- W3SbSe5 (Cm): r2SCAN+rVV10, with faces that a learned potential relaxed and DFT didn't E_form of a 5 nm particle from MLFF-relaxed slabs not re-relaxed in DFT -0.267 eV atom⁻¹
- ordered InTe0.25Se0.75 (R3m): r2SCAN+rVV10 mass per unit volume 5.48 g cm⁻³, decomposition energy (negative if stable) 7 meV atom⁻¹, atomization energy per atom 3.23 eV atom⁻¹
- RbY3F10 (Fm-3m): r2SCAN+rVV10 mass per unit volume 4.69 g cm⁻³, decomposition energy (negative if stable) -13 meV atom⁻¹, atomization energy per atom 5.98 eV atom⁻¹
- Ni45IrTe32 (Pm): r²SCAN mass per unit volume 8.26 g cm⁻³, decomposition energy (negative if stable) 19 meV atom⁻¹, atomization energy per atom 3.86 eV atom⁻¹, DOS at the Fermi level 0.63 per eV per atom
- SrTeO4 (Pbcn): r2SCAN+rVV10 total magnetic moment per atom 0.00 Bohr magnetons per atom
- (331)-oriented TaCoPtZn surface (F-43m): r²SCAN surface energy per unit area 2.27 J/m2
- Ti2AuC (P4/nmm): DFT-LDA bulk modulus B 205 GPa
- RbTl2I3 (P-3m1), (20-21) surface: r²SCAN surface energy per unit area 0.15 J/m2
- Cu2CdGeS4 (I-42m): r²SCAN bulk modulus B 77 GPa
- (11-20)-oriented CeGeAsO6 surface (P312): r²SCAN surface energy per unit area 1.08 J/m2
- cubic TiAl3: r²SCAN mass per unit volume 3.45 g cm⁻³, decomposition energy (negative if stable) 33 meV atom⁻¹, atomization energy per atom 4.27 eV atom⁻¹, DOS at the Fermi level 0.55 per eV per atom; vs experimental value: TiAl3 (I4/mmm): density = 3.36 g/cm³
- NaLiAl3SbTe4 (P1): r2SCAN+rVV10 atomic volume 31.1 Å3/atom
- CuGaTeS (I212121): r2SCAN+rVV10 atomic volume 22.4 Å3/atom
- Li3GaO3 (R-3): r2SCAN+rVV10 atomic volume 8.6 Å3/atom
- NbSe2S2 (C2/m), hydrogen interstitial: r2SCAN+rVV10, against HSE06's band edges ΔE_form(H_i, q = +1) at the VBM 0.15 eV
- Y4NiV3O16 (C222): r2SCAN+U atomic volume 13.3 Å3/atom
- (110)-oriented Zr2As surface (I4/mmm): r2SCAN+rVV10 vacuum work function 3.74 eV
- SiO2 (R-3m): r²SCAN mass per unit volume 2.21 g cm⁻³, decomposition energy (negative if stable) 30 meV atom⁻¹, atomization energy per atom 6.44 eV atom⁻¹; vs experimental value: SiO2 (amorphous, fused quartz glass): density = 2.2 g/cm³ (293 K); SiO2 (α-quartz, P3221): cohesive energy = 1859 kJ/mol (298 K, enthalpy of atomisation from thermochemical data)
- Cs2PtZn (P-3m1): r2SCAN+rVV10 atomic volume 36.9 Å3/atom
- MoB2O6 (Pbcm): r2SCAN+U+rVV10 G 24 GPa, elastic modulus 61 GPa
- P20S3 (Pc): r2SCAN+rVV10 G 15 GPa, elastic modulus 39 GPa
- CePt8 (R-3m): r²SCAN computed E_g 0.00 eV
- Cs4Zr5O12 (P63/mmc): r2SCAN+rVV10 mass per unit volume 5.46 g cm⁻³, decomposition energy (negative if stable) 117 meV atom⁻¹, atomization energy per atom 6.27 eV atom⁻¹
- RbSc3Zr2N6 (P-3m1): r²SCAN relative area of the most exposed facet family in the Wulff construction 51 %, elongation of the equilibrium crystal habit 1, degree of sphericity of the equilibrium crystal habit 0.75, formation energy at a particle size of 5 nm -1.701 eV atom⁻¹
- RhAlGe (F-43m): r²SCAN atomic volume 16.4 Å3/atom
- Cs3TaS4 (Pnma), interstitial H: the study of a defect in HSE06 (on r2SCAN+rVV10's structures) E_A − E_VBM of the defect (HSE06) 2.37 eV, HSE06-calculated depth ΔE of the deepest defect level from the closer of E_c and E_v 1.55 eV, HSE06 donor level of H_i below the conduction band minimum 1.55 eV
- Ge2TeO6 (P31m): r2SCAN+D4 atomic volume 10.9 Å3/atom
- (100)-oriented Mn2TiTe4 surface (Pnma): r²SCAN vacuum work function 5.09 eV
- LaScS2 (R-3m): r²SCAN mass per unit volume 4.83 g cm⁻³, decomposition energy (negative if stable) 43 meV atom⁻¹, atomization energy per atom 5.70 eV atom⁻¹, DOS at the Fermi level 0.46 per eV per atom
- KMgTeCl (P21/c): r2SCAN+rVV10 atomic volume 29.8 Å3/atom
- Ti4C2Bi3 (Immm): r2SCAN+rVV10 total magnetic moment per atom 0.00 Bohr magnetons per atom
- ordered BiSe0.5S1.5 (Cmc21): vdW-DF-cx E_exf 31.1 meV/Å^2